Calculated properties

- bare Ru(0001) surface, surface Ru atom (bonded to 9 Ru, and to I of the adsorbate; level with the adsorbate-free surface's top heavy atom; one of 3 alike) beside intact adsorbed EtI, adsorption density 0.99 nm⁻²: RPBE ΔSCF on r²SCAN+rVV10 geometries (remark: its lab check passed, but had no case like this; at best metastable, as a reacted form is lower) Ru 3d5/2 binding energy (referenced to the Fermi level, calibrated to one measured line) 279.70 eV, Ru 3d5/2 binding energy shift relative to the substrate peak -0.30 eV
- pristine RuAl(110), surface Ru atom (bonded to H, 6 Al and 4 Ru, and to C of the adsorbate; 0.1 Å above the adsorbate-free surface's top heavy atom; one of 2 alike) beside reacted GaMe3 (split into CH3Ga (on Ru), CH3 (on Ru) and CH3 (on Al and Ru)), adsorption density 1.00 nm⁻²: r²SCAN ΔSCF on r²SCAN+rVV10 geometries (remark: its lab check passed, but had no case like this; its calibration, in a metal, may not carry over; other products may be lower) Ru 3d5/2 binding energy (referenced to the Fermi level, calibrated to one measured line) 278.77 eV